Relaxed structures from a DFT study of a Si vacancy near the interface of SiO2 on Si0.75Ge0.25(110) strained to Si

They can include metastable forms and reference structures, such as a clean host or a free molecule. Learned potentials proposed many of the starting structures, and made any amorphous part.

A periodic cell (Ge24H6O73Si127, charge +1, net moment 1 μB), relaxed in r2SCAN:
230
Lattice="10.8886 0 0 0 11.5491 0 -0.1192 0.8476 31.2664" pbc="T T T"
Si 1.526 4.124 0.535
Si 1.514 0.352 0.618
Si 7.961 2.191 0.647
Si 7.997 6.119 0.628
Si 2.887 6.063 0.679
Si 1.492 7.93 0.657
Si 2.751 9.915 0.709
Si 2.92 2.234 0.772
Si 6.72 4.171 0.841
Si 6.734 8.071 0.835
Si 8.098 9.969 0.805
Si 6.658 0.251 0.871
Si 0.041 4.157 2.445
Si 0.03 0.337 2.511
Si 9.522 2.237 2.478
Si 9.524 6.069 2.468
Ge 0.057 7.99 2.587
Si 9.565 9.957 2.624
Si 4.059 6.085 2.711
Si 4.014 9.946 2.701
Si 5.375 0.286 2.804
Si 4.072 2.216 2.787
Ge 5.431 4.155 2.811
Ge 5.418 8.035 2.789
Si 1.262 0.313 4.547
Si 8.178 2.232 4.493
Si 1.322 4.202 4.46
Si 8.215 6.088 4.489
Si 6.811 0.331 4.645
Ge 2.644 2.236 4.645
Si 2.709 6.081 4.605
Si 1.346 7.992 4.629
Ge 8.203 9.938 4.604
Si 6.879 4.171 4.668
Si 6.829 7.988 4.676
Ge 2.692 9.961 4.659
Ge 0.007 4.194 6.439
Si 10.856 0.284 6.504
Ge 9.49 2.232 6.531
Si 4.101 6.065 6.525
Si 9.509 6.127 6.454
Si -0.013 8.015 6.544
Si 5.555 0.343 6.634
Ge 4.105 2.242 6.597
Si 5.516 4.161 6.576
Si 5.432 8.011 6.582
Si 9.523 9.927 6.585
Si 4.125 9.984 6.605
Si 1.296 4.099 8.446
Ge 8.112 6.137 8.4
Ge 1.326 0.314 8.475
Si 2.711 2.244 8.523
Si 6.821 4.155 8.531
Ge 2.699 6.045 8.474
Si 1.332 8.012 8.477
Si 6.733 8.076 8.529
Si 2.736 9.884 8.521
Si 8.157 9.952 8.504
Si 6.945 0.418 8.594
Si 8.372 2.379 8.663
Si 10.632 3.868 10.211
Ge 5.424 0.282 10.448
Ge 9.512 6.016 10.37
Si 4.046 6.078 10.427
Si 0.021 7.984 10.432
Si 9.488 9.896 10.432
Si 4.006 2.204 10.462
Ge 5.413 4.125 10.456
Si 5.407 7.979 10.477
Si 4.036 9.886 10.471
Si 0.013 11.746 10.461
Si 1.147 3.982 12.224
Si 8.126 2.124 12.315
Ge 2.576 5.964 12.293
Si 2.647 2.17 12.372
Si 6.792 4.053 12.391
Ge 8.121 6.021 12.367
Si 1.285 7.981 12.409
Si 6.72 7.962 12.427
Si 2.694 9.853 12.41
Ge 8.135 9.868 12.4
Si 1.327 11.787 12.384
Si 6.752 11.808 12.419
Ge 9.494 2.18 14.246
Si 4.022 2.148 14.29
Si 5.415 4.027 14.313
Si -0.028 4.113 14.257
Ge 4.035 5.997 14.287
Si 9.503 6.033 14.297
Si 5.377 11.792 14.329
Si -0.048 7.946 14.358
Si 5.374 7.972 14.364
Si 9.462 9.831 14.382
Si 3.997 9.884 14.395
Ge -0.007 11.746 14.369
Si 1.424 4.066 16.123
Ge 8.051 6.023 16.185
Si 2.753 2.142 16.256
Ge 8.166 2.155 16.271
Si 6.712 4.062 16.261
Si 2.705 5.993 16.253
Si 8.037 9.868 16.253
Si 1.338 11.816 16.346
Si 6.72 11.794 16.252
Ge 1.284 7.937 16.366
Si 6.644 7.975 16.371
Si 2.689 9.885 16.386
Si 9.492 5.916 18.045
Si 0.162 4.166 18.052
Si 4.086 2.153 18.211
Si 9.644 2.295 18.18
Si 5.418 4.079 18.242
Si 4.01 5.961 18.202
Si 9.379 9.938 18.164
Si 5.429 11.77 18.218
Si 10.642 7.946 18.252
Si -0.06 11.777 18.265
Si 5.265 7.915 18.373
Si 3.981 9.945 18.393
O 8.565 5.481 19.34
H 3.154 2.139 19.379
O 8.602 2.728 19.381
O 1.031 4.309 19.461
O 3.065 5.975 19.546
O 6.426 11.725 19.527
O 6.363 4.076 19.598
O 8.505 10.084 19.556
O 0.82 11.539 19.634
O 6.088 7.652 19.794
O 3.103 10.254 19.762
Si 7.944 4.105 19.94
Si 1.886 5.308 20.422
Si 0.255 7.896 20.539
Si 7.412 10.851 20.465
Si 1.751 10.62 20.597
O 0.971 6.507 21.002
O 1.068 9.217 21.012
H 9.815 7.941 21.176
Si 6.099 8.177 21.324
O 6.626 9.708 21.294
O 8.277 4.12 21.491
O 8.083 11.885 21.506
O 2.495 4.484 21.655
O 4.618 8.204 21.993
O 1.95 11.448 21.957
O 6.987 7.208 22.291
O 3.107 2.086 22.58
O 4.954 3.979 22.563
Si 3.361 3.676 22.731
Si 8.733 4.603 22.946
Si 7.707 0.836 23.002
O 6.623 2.025 22.993
O 9.191 6.165 23.006
Si 2.09 0.971 23.161
O 9.973 3.719 23.452
Si 8.105 7.277 23.483
O 0.719 1.692 23.635
Si 6.09 3.422 23.593
Si 4.444 8.335 23.602
O 8.415 8.873 23.647
O 9.045 1.27 23.768
O 7.372 4.389 23.819
O 7.015 11.17 23.777
O 3.2 9.275 23.972
Si 10.22 2.289 24.177
O 4.129 6.862 24.217
O 5.82 8.928 24.235
O 2.939 4.05 24.26
Si 7.228 9.717 24.405
O 2.691 11.771 24.468
H 0.362 9.211 24.848
O 0.787 10.072 24.84
O 5.348 3.276 25.035
O 7.841 6.857 25.048
Si 2.387 10.258 24.973
Si 3.902 3.803 25.552
O 10.133 2.536 25.785
Si 3.626 6.705 25.753
O 2.026 6.987 25.856
O 7.593 9.929 25.966
O 10.31 7.178 26.116
O 9.1 4.897 26.335
O 4.005 5.235 26.311
Si 8.834 6.491 26.279
H 6.681 0.721 26.476
O 3.278 2.688 26.522
O 2.875 10.012 26.505
O 4.399 7.846 26.588
Si 0.822 7.055 26.93
Si 9.487 3.45 26.953
Si 6.778 10.905 26.99
O 5.319 10.286 27.203
Si 4.087 9.276 27.283
O 8.151 2.82 27.635
O 8.165 7.057 27.635
O 1.404 1.32 27.804
O 0.896 5.771 27.881
O 1.018 8.318 27.908
Si 2.677 2.296 27.954
O 10.504 3.592 28.21
O 7.497 10.907 28.441
O 9.888 12.055 28.549
O 2.202 3.646 28.725
O 9.696 9.452 28.73
Si 0.817 4.477 28.817
O 3.865 8.891 28.847
O 3.771 1.511 28.861
Si 7.489 3.379 29.003
O 7.424 4.979 28.953
Si 7.46 6.579 28.997
Si 0.56 12.145 28.968
O 5.965 2.87 29.099
O 5.952 7.17 29.091
Si 0.371 9.204 29.073
O 1.129 10.636 29.15
Si 8.949 10.844 29.092
Si 4.79 8.011 29.848
Si 4.829 2.096 29.93
O 8.344 2.933 30.326
O 8.35 7.024 30.294
O 0.677 1.359 30.399
O 0.572 4.889 30.367
O 0.493 8.539 30.544
O 3.817 7 30.666
O 8.877 10.952 30.702
O 5.538 0.941 30.815
H 3.59 10.781 30.848
O 4.026 3.09 30.926
O 5.532 9.033 30.862
H 5.615 5.06 31.001

A periodic cell (Ge24H6O73Si127, charge +1, net moment 1 μB), relaxed in r2SCAN:
230
Lattice="10.8886 0 0 0 11.5491 0 -0.1192 0.8476 31.2664" pbc="T T T"
Si 1.488 4.077 0.542
Si 1.473 0.305 0.619
Si 7.916 2.138 0.627
Si 7.942 6.058 0.632
Si 1.437 7.877 0.643
Si 2.841 6.018 0.667
Si 2.697 9.86 0.702
Si 6.614 0.193 0.846
Si 2.879 2.182 0.776
Si 6.664 4.111 0.833
Si 6.691 8.018 0.837
Si 8.06 9.915 0.791
Si 10.871 0.278 2.515
Si 9.474 2.177 2.451
Si -0.003 4.098 2.456
Si 9.46 5.996 2.475
Ge -0.01 7.918 2.568
Si 9.52 9.898 2.608
Si 4.005 6.022 2.702
Si 3.963 9.883 2.688
Si 5.323 0.224 2.775
Si 4.023 2.158 2.793
Ge 5.379 4.097 2.806
Ge 5.366 7.969 2.785
Si 8.131 2.164 4.451
Si 1.268 4.136 4.487
Si 8.154 6.006 4.506
Si 1.223 0.244 4.557
Si 6.75 0.263 4.611
Si 2.66 6.018 4.602
Si 1.283 7.912 4.603
Ge 2.622 9.871 4.636
Ge 8.144 9.87 4.569
Ge 2.589 2.17 4.655
Si 6.806 4.082 4.673
Si 6.779 7.923 4.669
Si 10.814 0.193 6.528
Ge 9.451 2.14 6.451
Ge 10.853 4.117 6.491
Si 4.078 6.015 6.509
Si 9.482 6.058 6.453
Si 10.849 7.947 6.54
Si 9.479 9.85 6.524
Si 5.423 0.229 6.561
Si 5.42 4.07 6.585
Si 5.413 7.959 6.591
Si 4.029 9.89 6.579
Ge 3.973 2.13 6.653
Si 8.123 2.155 8.442
Ge 8.121 6.05 8.414
Si 6.773 0.247 8.477
Si 1.317 4.061 8.478
Si 6.766 4.101 8.504
Ge 2.733 5.985 8.474
Si 1.347 7.929 8.459
Si 6.77 8.022 8.528
Si 2.692 9.831 8.538
Si 8.186 9.917 8.472
Si 2.547 2.08 8.63
Ge 1.074 11.642 8.649
Si 9.752 10.126 10.24
Si 9.422 2.27 10.371
Si 0.002 4.086 10.414
Si 4.096 6.083 10.427
Ge 9.531 6.111 10.391
Si 0.062 8.071 10.412
Ge 5.41 11.804 10.443
Si 3.987 2.173 10.474
Ge 5.409 4.091 10.457
Si 5.458 7.986 10.474
Si 4.035 9.855 10.472
Si 8.171 2.183 12.332
Ge 2.702 6.071 12.346
Ge 8.33 10.009 12.28
Si 2.695 2.192 12.416
Si 1.337 4.111 12.358
Si 6.804 4.118 12.391
Ge 8.159 6.075 12.386
Si 1.33 8.033 12.402
Si 6.845 8.075 12.38
Si 2.73 9.905 12.427
Si 1.384 11.817 12.428
Si 6.802 11.842 12.384
Si 4.096 2.188 14.312
Ge 9.552 2.234 14.271
Si 5.47 4.085 14.333
Si 0.035 4.171 14.303
Ge 4.163 6.105 14.299
Si 9.553 6.083 14.315
Si 5.457 11.835 14.32
Si 0.002 7.996 14.352
Si 5.508 8.078 14.364
Si 4.067 9.937 14.391
Si 9.527 9.893 14.355
Ge 0.053 11.799 14.386
Si 1.504 4.126 16.146
Si 2.784 6.062 16.244
Ge 8.11 6.074 16.208
Si 8.116 9.927 16.244
Si 2.819 2.189 16.272
Ge 8.225 2.211 16.283
Si 6.771 4.113 16.276
Si 6.786 11.841 16.256
Ge 1.342 7.989 16.358
Si 6.727 8.042 16.389
Si 2.748 9.936 16.381
Si 1.398 11.87 16.368
Si 0.23 4.214 18.067
Si 9.556 5.96 18.062
Si 4.148 2.199 18.227
Si 9.703 2.345 18.186
Si 5.473 4.129 18.249
Si 4.064 6.009 18.204
Si 9.446 9.985 18.165
Si 5.482 11.811 18.217
Si 10.707 7.991 18.254
Si -0.001 11.828 18.286
Si 5.319 7.961 18.374
Si 4.031 9.988 18.392
H 3.219 2.182 19.397
O 8.67 2.78 19.393
O 8.643 5.527 19.367
O 1.079 4.344 19.487
O 3.111 6.017 19.543
O 8.543 10.109 19.543
O 6.471 11.751 19.531
O 6.425 4.131 19.599
O 0.87 11.594 19.659
O 6.127 7.677 19.799
O 3.147 10.291 19.759
Si 8.003 4.153 19.952
Si 1.941 5.35 20.432
Si 0.308 7.933 20.544
Si 7.453 10.868 20.463
Si 1.801 10.658 20.606
O 1.03 6.55 21.015
O 1.113 9.256 21.018
H 9.864 7.971 21.176
Si 6.132 8.197 21.331
O 6.667 9.725 21.294
O 8.3 4.15 21.511
O 8.119 11.896 21.512
O 2.553 4.525 21.662
O 4.647 8.224 21.995
O 2.005 11.469 21.972
O 7.013 7.222 22.297
O 3.135 2.113 22.589
O 4.993 3.994 22.584
Si 3.397 3.701 22.741
Si 7.735 0.839 23.008
O 6.646 2.024 23.005
Si 8.759 4.611 22.971
O 9.212 6.174 23.038
Si 2.126 0.993 23.175
O 10.004 3.727 23.463
Si 8.118 7.284 23.501
Si 6.117 3.419 23.615
Si 4.457 8.343 23.604
O 0.75 1.703 23.65
O 8.435 8.876 23.675
O 9.074 1.275 23.769
O 7.403 4.377 23.848
O 7.042 11.173 23.783
O 3.215 9.287 23.974
Si 10.245 2.294 24.185
O 4.128 6.869 24.211
O 5.833 8.932 24.241
O 2.961 4.067 24.267
Si 7.24 9.722 24.419
O 2.724 11.788 24.482
H 0.368 9.246 24.824
O 0.798 10.103 24.809
Si 2.398 10.273 24.969
O 5.36 3.265 25.051
O 7.825 6.856 25.058
Si 3.914 3.802 25.562
Si 3.622 6.697 25.746
O 10.138 2.532 25.793
O 2.016 6.952 25.854
O 7.585 9.935 25.983
O 10.294 7.154 26.121
O 9.074 4.88 26.337
O 4.024 5.236 26.315
Si 8.815 6.476 26.287
H 6.651 0.718 26.489
O 3.261 2.692 26.523
O 2.856 10.009 26.506
O 4.383 7.845 26.58
Si 0.811 7.031 26.926
Si 9.463 3.435 26.953
Si 6.753 10.902 27.002
O 5.296 10.277 27.208
Si 4.065 9.267 27.284
O 8.123 2.794 27.618
O 8.143 7.033 27.645
O 1.369 1.308 27.793
Si 2.645 2.282 27.945
O 0.875 5.758 27.895
O 1.009 8.306 27.888
O 10.469 3.58 28.218
O 7.466 10.898 28.455
O 9.858 12.035 28.55
O 2.17 3.626 28.726
O 9.673 9.432 28.7
O 3.731 1.481 28.846
Si 0.786 4.458 28.823
O 3.836 8.868 28.844
O 7.377 4.943 28.938
Si 7.449 3.344 28.986
Si 7.423 6.542 28.995
Si 0.532 12.125 28.96
O 5.925 2.833 29.086
O 5.915 7.136 29.087
Si 0.346 9.182 29.051
O 1.102 10.615 29.138
Si 8.925 10.817 29.087
Si 4.75 7.974 29.843
Si 4.792 2.053 29.918
O 8.302 2.893 30.307
O 8.308 6.973 30.301
O 0.647 1.33 30.396
O 0.533 4.854 30.375
O 0.456 8.504 30.517
O 3.768 6.962 30.651
O 8.858 10.897 30.699
O 5.502 0.885 30.783
H 3.535 10.726 30.838
O 3.99 3.031 30.933
O 5.487 8.988 30.866
H 5.559 5.007 30.994

A periodic cell (Ge24H6O73Si127, charge +1, net moment 1 μB), relaxed in r2SCAN:
230
Lattice="10.8886 0 0 0 11.5491 0 -0.1192 0.8476 31.2664" pbc="T T T"
Si 1.495 4.12 0.539
Si 1.478 0.345 0.619
Si 7.921 2.182 0.628
Si 7.952 6.104 0.628
Si 2.85 6.061 0.673
Si 1.45 7.923 0.651
Si 2.709 9.906 0.707
Si 2.886 2.225 0.771
Si 6.671 4.158 0.828
Si 6.698 8.062 0.839
Si 8.062 9.96 0.802
Si 6.62 0.239 0.856
Si 9.48 2.231 2.448
Si -0.001 4.152 2.449
Si 10.878 0.333 2.516
Si 9.473 6.06 2.469
Ge 0.001 7.981 2.572
Si 9.524 9.954 2.623
Si 4.015 6.078 2.708
Si 3.97 9.937 2.699
Si 5.333 0.274 2.786
Si 4.032 2.208 2.788
Ge 5.386 4.15 2.799
Ge 5.377 8.027 2.793
Si 8.132 2.229 4.448
Si 1.272 4.191 4.474
Si 8.168 6.084 4.497
Si 1.217 0.306 4.561
Si 6.766 0.321 4.622
Ge 2.598 2.229 4.644
Si 2.65 6.08 4.594
Si 1.285 7.981 4.61
Ge 2.627 9.943 4.644
Ge 8.168 9.936 4.607
Si 6.832 4.163 4.654
Si 6.785 7.993 4.684
Si 10.825 0.287 6.536
Ge 9.437 2.205 6.47
Ge 10.837 4.183 6.461
Si 4.064 6.078 6.492
Si 9.481 6.13 6.455
Si 10.85 8.017 6.548
Si 5.449 0.299 6.573
Ge 4.051 2.232 6.597
Si 5.449 4.17 6.551
Si 5.384 8.028 6.593
Si 9.494 9.926 6.588
Si 4.021 9.972 6.601
Si 8.117 2.246 8.446
Si 1.333 4.117 8.422
Ge 8.099 6.1 8.4
Si 6.804 0.31 8.508
Si 6.765 4.135 8.487
Ge 2.715 6.096 8.481
Si 1.318 8.04 8.481
Si 6.726 8.047 8.528
Si 8.136 9.929 8.509
Ge 1.187 0.378 8.592
Si 2.687 2.23 8.553
Si 2.656 9.96 8.558
Si 0.124 4.316 10.393
Si 4.085 6.071 10.433
Ge 9.497 6.129 10.39
Si 0.03 8.09 10.443
Si 9.481 9.968 10.446
Si 4.019 2.2 10.47
Ge 5.443 4.108 10.463
Si 5.412 7.989 10.483
Si 4.019 9.883 10.478
Ge 5.419 11.815 10.455
Si 10.634 0.466 10.617
Si 8.409 2.018 12.119
Si 6.948 3.953 12.308
Ge 2.682 6.062 12.344
Si 2.694 2.16 12.4
Si 1.322 4.063 12.386
Ge 8.142 6.01 12.398
Si 6.732 7.946 12.438
Si 1.306 8.019 12.42
Ge 8.151 9.838 12.413
Si 2.693 9.905 12.419
Si 1.302 11.818 12.386
Si 6.842 11.823 12.378
Ge 9.539 2.174 14.221
Si 4.092 2.146 14.295
Si 5.533 3.992 14.254
Si 0.005 4.124 14.319
Ge 4.157 5.995 14.304
Si 9.544 6.048 14.317
Si 5.462 11.809 14.304
Si -0.013 7.963 14.371
Si 5.423 8 14.39
Si 9.498 9.846 14.392
Si 4.047 9.912 14.377
Ge 0.044 11.755 14.407
Si 1.483 4.064 16.153
Si 6.762 4.063 16.246
Si 2.772 5.985 16.241
Ge 8.089 6.033 16.203
Si 6.773 11.801 16.248
Si 2.817 2.142 16.262
Ge 8.216 2.164 16.255
Si 8.09 9.879 16.274
Ge 1.353 7.941 16.355
Si 6.694 7.994 16.391
Si 2.751 9.899 16.382
Si 1.393 11.82 16.369
Si 0.21 4.171 18.067
Si 9.544 5.924 18.052
Si 4.142 2.156 18.22
Si 9.69 2.303 18.171
Si 5.466 4.085 18.23
Si 4.053 5.961 18.2
Si 10.706 7.95 18.248
Si 9.435 9.943 18.179
Si 5.481 11.772 18.216
Si -0.012 11.79 18.279
Si 5.299 7.92 18.38
Si 4.024 9.953 18.398
H 3.208 2.148 19.386
O 8.642 2.738 19.367
O 8.634 5.49 19.36
O 1.052 4.309 19.49
O 3.102 5.959 19.539
O 6.489 11.716 19.513
O 6.415 4.1 19.582
O 8.566 10.075 19.577
O 0.856 11.564 19.656
O 6.113 7.646 19.802
O 3.137 10.269 19.76
Si 7.992 4.115 19.939
Si 1.923 5.312 20.43
Si 0.301 7.904 20.539
Si 7.458 10.842 20.47
Si 1.789 10.633 20.605
O 1.025 6.523 21.01
O 1.104 9.229 21.014
H 9.857 7.94 21.169
Si 6.119 8.177 21.33
O 6.655 9.704 21.291
O 8.301 4.111 21.496
O 8.109 11.881 21.517
O 2.529 4.492 21.665
O 4.635 8.21 21.994
O 1.987 11.449 21.97
O 6.999 7.204 22.297
O 3.126 2.091 22.593
O 4.978 3.977 22.576
Si 3.384 3.679 22.743
Si 7.724 0.829 23.012
O 6.635 2.013 23.006
Si 8.75 4.596 22.954
O 9.202 6.16 23.016
Si 2.11 0.975 23.173
O 9.994 3.717 23.46
Si 8.113 7.27 23.492
O 0.735 1.689 23.646
Si 6.107 3.412 23.608
Si 4.45 8.335 23.603
O 8.427 8.865 23.662
O 9.06 1.269 23.778
O 7.392 4.374 23.828
O 7.032 11.161 23.783
O 3.208 9.278 23.971
Si 10.235 2.287 24.187
O 4.125 6.863 24.217
O 5.827 8.923 24.237
O 2.954 4.055 24.267
Si 7.236 9.709 24.415
O 2.706 11.774 24.482
H 0.363 9.219 24.813
O 0.788 10.079 24.815
O 5.357 3.271 25.049
Si 2.388 10.259 24.969
O 7.83 6.848 25.051
Si 3.91 3.803 25.562
O 10.136 2.535 25.794
Si 3.621 6.703 25.753
O 2.019 6.976 25.86
O 7.587 9.922 25.978
O 10.298 7.172 26.114
O 9.087 4.892 26.338
O 4.012 5.237 26.317
Si 8.821 6.486 26.284
H 6.675 0.717 26.472
O 3.267 2.692 26.526
O 2.854 10.003 26.505
O 4.392 7.847 26.586
Si 0.81 7.049 26.928
Si 9.469 3.445 26.955
Si 6.763 10.902 26.991
O 5.298 10.291 27.19
Si 4.072 9.275 27.28
O 8.125 2.815 27.62
O 8.15 7.052 27.638
O 1.371 1.323 27.797
O 0.874 5.766 27.882
O 1.001 8.315 27.902
Si 2.648 2.294 27.95
O 10.473 3.589 28.222
O 7.468 10.903 28.449
O 9.858 12.053 28.551
O 2.174 3.642 28.725
O 9.671 9.45 28.718
Si 0.79 4.474 28.821
O 3.846 8.893 28.843
O 3.733 1.5 28.858
O 7.384 4.972 28.938
Si 7.451 3.372 28.985
Si 7.432 6.571 28.994
Si 0.531 12.144 28.964
O 5.926 2.863 29.08
O 5.926 7.169 29.091
Si 0.346 9.202 29.062
O 1.102 10.635 29.141
Si 8.923 10.838 29.093
Si 4.761 8.007 29.847
Si 4.796 2.086 29.92
O 8.302 2.923 30.307
O 8.318 7.007 30.297
O 0.647 1.354 30.397
O 0.544 4.887 30.37
O 0.462 8.535 30.532
O 3.78 6.997 30.659
O 8.853 10.935 30.704
O 5.509 0.928 30.794
H 3.549 10.771 30.846
O 3.995 3.074 30.926
O 5.494 9.027 30.867
H 5.572 5.052 30.984

A periodic cell (Ge24H6O73Si127, charge +1, net moment 1 μB), relaxed in r2SCAN:
230
Lattice="10.8886 0 0 0 11.5491 0 -0.1192 0.8476 31.2664" pbc="T T T"
Si 1.497 0.334 0.632
Si 1.51 4.099 0.558
Si 7.974 6.098 0.636
Si 7.937 2.172 0.68
Si 2.869 6.039 0.693
Si 1.475 7.907 0.663
Si 2.731 9.895 0.722
Si 2.906 2.211 0.791
Si 6.708 8.049 0.848
Si 8.078 9.946 0.813
Si 6.637 0.227 0.881
Si 6.696 4.151 0.855
Si 0.006 0.317 2.524
Si 9.492 2.212 2.534
Si 0.017 4.127 2.475
Si 9.498 6.039 2.477
Ge 0.029 7.959 2.586
Si 9.548 9.934 2.63
Si 4.032 6.05 2.733
Si 3.989 9.923 2.716
Si 5.355 0.263 2.813
Si 4.053 2.194 2.806
Ge 5.417 4.128 2.832
Ge 5.388 8.006 2.803
Si 1.274 4.163 4.511
Si 8.198 6.059 4.504
Si 1.231 0.292 4.563
Si 8.166 2.204 4.583
Si 2.675 6.042 4.629
Si 1.312 7.953 4.629
Ge 8.187 9.914 4.607
Si 6.79 0.303 4.653
Ge 2.617 2.212 4.66
Si 6.863 4.141 4.693
Si 6.817 7.964 4.679
Ge 2.645 9.924 4.661
Si 10.833 0.263 6.532
Ge 10.853 4.154 6.519
Si 4.1 6.047 6.529
Si 9.489 6.098 6.473
Si 10.851 7.989 6.55
Si 5.476 0.284 6.595
Ge 4.079 2.22 6.607
Si 5.5 4.131 6.596
Si 5.429 7.986 6.584
Si 4.078 9.93 6.593
Si 9.504 9.902 6.59
Ge 9.442 2.185 6.696
Ge 8.119 6.068 8.43
Ge 1.315 0.313 8.485
Si 2.7 2.241 8.54
Si 1.332 4.128 8.478
Ge 2.716 6.073 8.475
Si 1.315 8.013 8.474
Si 6.739 8.015 8.532
Si 2.713 9.879 8.521
Si 8.136 9.901 8.503
Si 6.795 0.284 8.554
Si 6.794 4.101 8.565
Si 8.15 2.179 8.826
Si 0.005 4.108 10.396
Si 4.049 6.117 10.433
Ge 9.535 6.07 10.398
Si 0.026 8.033 10.437
Si 9.486 9.926 10.423
Si 4.003 2.208 10.468
Ge 5.378 4.151 10.465
Si 5.424 7.991 10.481
Si 4 9.858 10.476
Si -0.035 11.8 10.451
Ge 5.361 11.793 10.451
Si 8.183 2.154 11.952
Si 1.312 4.111 12.335
Si 6.821 4.065 12.344
Si 6.786 11.854 12.349
Si 2.674 2.199 12.39
Ge 8.13 6.047 12.375
Ge 2.671 6.076 12.353
Si 1.287 8.027 12.419
Si 6.736 7.991 12.432
Si 2.687 9.892 12.415
Ge 8.146 9.895 12.391
Si 1.325 11.831 12.356
Ge 9.5 2.219 14.034
Si 4.061 2.175 14.288
Si 5.461 4.048 14.293
Si -0.009 4.149 14.259
Ge 4.121 6.055 14.309
Si 9.518 6.066 14.301
Ge -0.001 11.792 14.333
Si 5.434 11.841 14.294
Si -0.042 7.982 14.358
Si 5.421 8.033 14.385
Si 4.032 9.936 14.371
Si 9.476 9.872 14.372
Ge 8.213 2.196 16.135
Si 1.447 4.09 16.12
Si 2.785 2.171 16.25
Si 6.746 4.086 16.243
Si 2.731 6.018 16.236
Ge 8.066 6.059 16.187
Si 6.762 11.838 16.223
Ge 1.317 7.972 16.345
Si 8.072 9.911 16.255
Si 1.347 11.861 16.317
Si 6.679 8.025 16.385
Si 2.71 9.934 16.358
Si 0.187 4.2 18.042
Si 9.515 5.947 18.037
Si 9.667 2.331 18.092
Si 4.119 2.181 18.206
Si 5.449 4.107 18.228
Si 4.027 5.98 18.188
Si 10.672 7.974 18.232
Si 9.412 9.969 18.161
Si -0.04 11.816 18.243
Si 5.466 11.803 18.193
Si 5.268 7.946 18.364
Si 3.998 9.989 18.369
O 8.567 2.754 19.247
O 8.605 5.506 19.344
H 3.191 2.167 19.377
O 1.031 4.332 19.465
O 3.098 5.959 19.543
O 6.458 11.728 19.504
O 6.381 4.132 19.595
O 8.54 10.096 19.557
O 0.842 11.6 19.616
O 3.125 10.315 19.738
O 6.076 7.67 19.79
Si 7.97 4.119 19.902
Si 1.9 5.326 20.418
Si 0.279 7.926 20.517
Si 7.434 10.857 20.455
Si 1.766 10.665 20.572
O 1.006 6.546 20.986
O 1.089 9.254 20.968
H 9.844 7.969 21.163
Si 6.097 8.191 21.321
O 6.642 9.716 21.282
O 8.354 4.058 21.446
O 8.091 11.894 21.502
O 2.48 4.5 21.664
O 4.617 8.228 21.993
O 1.949 11.463 21.951
O 6.975 7.211 22.285
O 4.939 3.979 22.549
O 3.09 2.097 22.584
Si 3.347 3.685 22.733
Si 8.743 4.588 22.909
Si 7.7 0.835 22.997
O 6.598 2.009 22.98
O 9.181 6.156 22.963
Si 2.08 0.977 23.164
O 9.977 3.73 23.475
Si 8.101 7.262 23.471
O 0.704 1.686 23.642
Si 6.079 3.416 23.57
Si 4.441 8.34 23.604
O 8.415 8.856 23.649
O 9.024 1.291 23.772
O 7.365 4.384 23.755
O 7.024 11.159 23.77
O 3.199 9.28 23.981
Si 10.211 2.293 24.189
O 4.118 6.865 24.211
O 5.82 8.923 24.24
O 2.937 4.055 24.265
Si 7.231 9.708 24.404
O 2.684 11.775 24.469
O 0.785 10.073 24.848
H 0.366 9.21 24.856
O 5.353 3.282 25.022
O 7.846 6.828 25.034
Si 2.385 10.264 24.98
Si 3.907 3.802 25.551
Si 3.618 6.699 25.749
O 10.125 2.523 25.799
O 2.015 6.963 25.86
O 7.595 9.922 25.965
O 10.299 7.152 26.128
O 9.076 4.874 26.349
O 4.014 5.234 26.309
Si 8.82 6.47 26.282
O 3.284 2.687 26.524
O 2.875 10.02 26.511
H 6.67 12.257 26.476
O 4.386 7.843 26.584
Si 0.815 7.041 26.938
Si 9.477 3.434 26.97
Si 6.776 10.893 26.992
O 5.32 10.268 27.212
Si 4.08 9.268 27.288
O 8.139 7.039 27.632
O 8.151 2.798 27.666
O 1.402 1.316 27.809
O 0.889 5.774 27.912
O 1.014 8.319 27.895
Si 2.676 2.293 27.954
O 10.502 3.584 28.219
O 7.496 10.899 28.441
O 9.886 12.045 28.564
O 2.2 3.642 28.726
O 9.694 9.442 28.734
Si 0.813 4.467 28.832
O 3.852 8.873 28.849
O 3.77 1.505 28.859
Si 7.49 3.362 29.033
O 7.425 4.962 28.973
Si 7.443 6.563 29.002
Si 0.56 12.137 28.974
O 5.964 2.859 29.128
O 5.929 7.142 29.097
Si 0.37 9.195 29.07
Si 8.945 10.832 29.099
O 1.128 10.627 29.153
Si 4.819 2.08 29.941
Si 4.771 7.989 29.854
O 8.326 7.018 30.302
O 0.676 1.348 30.406
O 8.339 2.921 30.362
O 0.563 4.862 30.386
O 0.497 8.52 30.536
O 3.795 6.982 30.675
O 8.858 10.93 30.709
O 5.521 0.917 30.822
O 4.008 3.065 30.94
O 5.515 9.01 30.866
H 3.569 10.763 30.859
H 5.588 5.032 31.018
